DFT results

With PBEsol, we obtain for InNi4Sn7 (P-43m, cubic) a compression modulus of 95 GPa. With rVV10, we obtain for S6TiZr2 (C2/m, monoclinic) a compression modulus of 40 GPa.